Sn2GeSiO8 (Cmm2), neutral Sn vacancy (VSn) (site 1 of 2), periodic cell with 24 atoms
functional: DFT (PBEsol)
average displacement of first-nearest-neighbor atoms away from the defect site: 0.074 Å
maximum change in position of a host atom: 0.140 Å

Sn2Pt2TiZr (R3m), neutral Pt-on-Zr antisite (PtZr), periodic cell with 24 atoms
functional: r2SCAN meta-GGA
average displacement of first-nearest-neighbor atoms away from the defect site: 0.015 Å
maximum change in position of a host atom: 0.045 Å

WTaSSe3 (P3m1), neutral Ta vacancy (VTa), periodic cell with 24 atoms
functional: PBE+D3(BJ)
average displacement of first-nearest-neighbor atoms away from the defect site: -0.004 Å
maximum change in position of a host atom: 0.081 Å

HfSiO4 (Cmmm), neutral O vacancy (VO) (next to 1 Hf and 2 Si), periodic cell with 24 atoms
functional: DFT (PBEsol)
average displacement of first-nearest-neighbor atoms away from the defect site: 0.335 Å
maximum change in position of a host atom: 0.503 Å

MoSnS2Se2 (P3m1), neutral Se-on-Sn antisite (SeSn) (next to 6 Se), periodic cell with 36 atoms
functional: r2SCAN+rVV10
average displacement of first-nearest-neighbor atoms away from the defect site: 0.091 Å
maximum change in position of a host atom: 0.346 Å

TiZrPb2O6 (P4mm), neutral O vacancy (VO) (next to 1 Ti), periodic cell with 30 atoms
functional: DFT (PBE)
average displacement of first-nearest-neighbor atoms away from the defect site: 0.527 Å
maximum change in position of a host atom: 0.782 Å

TiIrO4 (Cmmm), neutral Ti vacancy, 24-atom cell
functional: DFT (PBEsol)
average displacement of first-nearest-neighbor atoms away from the defect site: 0.154 Å
maximum change in position of a host atom: 0.199 Å

Li2TiWO6 (R3), neutral W vacancy, 40-atom cell
functional: DFT (PBE)
average displacement of first-nearest-neighbor atoms away from the defect site: -0.262 Å
maximum change in position of a host atom: 1.670 Å